Calculated properties

Task: estimate the r2SCAN result for Tl$_{2}$SiSe$_{3}$ in P$\bar{1}$.
Answer: rms displacement along one axis (Si, 0 K) 5.1 pm, rms displacement along one axis (Si, 300 K) 12.7 pm, rms displacement along one axis (Se, 0 K) 5.1 pm, rms displacement along one axis (Se, 300 K) 15.4 pm, rms displacement along one axis (Tl, 0 K) 4.9 pm and rms displacement along one axis (Tl, 300 K) 19.1 pm

Task: estimate the r2SCAN result for Ga$_{2}$BaSe$_{4}$ in Cccm.
Answer: rms displacement along one axis (Ga, 0 K) 4.5 pm, rms displacement along one axis (Ga, 300 K) 11.2 pm, rms displacement along one axis (Se, 0 K) 4.5 pm, rms displacement along one axis (Se, 300 K) 11.4 pm, rms displacement along one axis (Ba, 0 K) 4.3 pm and rms displacement along one axis (Ba, 300 K) 12.2 pm

Task: estimate the r2SCAN result for In$_{2}$Ag$_{2}$TeSe$_{3}$ in C2.
Answer: rms displacement along one axis (Te, 0 K) 4.4 pm and rms displacement along one axis (Te, 300 K) 14.3 pm

Q: What does r2SCAN give for alpha-magnesium nitride?
A: The rms displacement along one axis (N, 0 K) is 5.3 pm, the rms displacement along one axis (N, 300 K) is 6.6 pm, the rms displacement along one axis (Mg, 0 K) is 4.9 pm and the rms displacement along one axis (Mg, 300 K) is 6.8 pm.

Task: estimate the r2SCAN result for potassium tetrabromopalladate (K$_{2}$PdBr$_{4}$) in P4/mmm.
Answer: rms displacement along one axis (K, 0 K) 6.8 pm, rms displacement along one axis (K, 300 K) 16.6 pm, rms displacement along one axis (Br, 0 K) 5.4 pm, rms displacement along one axis (Br, 300 K) 15.8 pm, rms displacement along one axis (Pd, 0 K) 4.4 pm and rms displacement along one axis (Pd, 300 K) 13.9 pm

Q: What does r2SCAN give for Al$_{7}$GaN$_{8}$ in Cm?
A: The rms displacement along one axis (N, 0 K) is 4.7 pm, the rms displacement along one axis (N, 300 K) is 5.8 pm, the rms displacement along one axis (Al, 0 K) is 4.1 pm, the rms displacement along one axis (Al, 300 K) is 5.5 pm, the rms displacement along one axis (Ga, 0 K) is 3.4 pm and the rms displacement along one axis (Ga, 300 K) is 5.5 pm.

Q: What does r2SCAN give for AlBa$_{2}$SbO$_{6}$ in Fm$\bar{3}$m?
A: The rms displacement along one axis (Ba, 0 K) is 3.2 pm and the rms displacement along one axis (Ba, 300 K) is 6.3 pm.

Q: What does r2SCAN give for SnBeCu$_{2}$Te$_{4}$ in I$\bar{4}$?
A: The rms displacement along one axis (Te, 0 K) is 3.9 pm and the rms displacement along one axis (Te, 300 K) is 9.9 pm.

Task: estimate the r2SCAN result for BaCaGa4O8 in Imm2.
Answer: rms displacement along one axis (Ba, 0 K) 4.0 pm and rms displacement along one axis (Ba, 300 K) 10.0 pm

Q: What does r2SCAN give for boron nitride (BN) in F$\bar{4}$3m?
A: The rms displacement along one axis (B, 0 K) is 4.4 pm, the rms displacement along one axis (B, 300 K) is 4.8 pm, the rms displacement along one axis (N, 0 K) is 4.0 pm and the rms displacement along one axis (N, 300 K) is 4.4 pm.

Q: What does r2SCAN give for wolframite-type gallium niobate?
A: The rms displacement along one axis (O, 0 K) is 5.3 pm, the rms displacement along one axis (O, 300 K) is 7.1 pm, the rms displacement along one axis (Ga, 0 K) is 3.6 pm, the rms displacement along one axis (Ga, 300 K) is 6.4 pm, the rms displacement along one axis (Nb, 0 K) is 3.2 pm and the rms displacement along one axis (Nb, 300 K) is 6.0 pm.

Q: What does r2SCAN give for ZnMg$_{3}$O$_{4}$ in P4/mmm?
A: The rms displacement along one axis (O, 0 K) is 5.2 pm, the rms displacement along one axis (O, 300 K) is 6.6 pm, the rms displacement along one axis (Mg, 0 K) is 4.8 pm, the rms displacement along one axis (Mg, 300 K) is 6.5 pm, the rms displacement along one axis (Zn, 0 K) is 3.9 pm and the rms displacement along one axis (Zn, 300 K) is 6.6 pm.

Q: What does r2SCAN give for scheelite-type hafnium germanate?
A: The rms displacement along one axis (O, 0 K) is 5.1 pm, the rms displacement along one axis (O, 300 K) is 6.8 pm, the rms displacement along one axis (Ge, 0 K) is 3.3 pm, the rms displacement along one axis (Ge, 300 K) is 5.4 pm, the rms displacement along one axis (Hf, 0 K) is 2.6 pm and the rms displacement along one axis (Hf, 300 K) is 5.1 pm.

Q: What does r2SCAN give for InCuTeS in Cc?
A: The rms displacement along one axis (Te, 0 K) is 3.9 pm and the rms displacement along one axis (Te, 300 K) is 10.5 pm.

Task: estimate the r2SCAN result for ZrMo2O8 in C2/m.
Answer: rms displacement along one axis (O, 0 K) 6.5 pm, rms displacement along one axis (O, 300 K) 11.7 pm, rms displacement along one axis (Zr, 0 K) 3.7 pm, rms displacement along one axis (Zr, 300 K) 9.1 pm, rms displacement along one axis (Mo, 0 K) 3.6 pm and rms displacement along one axis (Mo, 300 K) 8.7 pm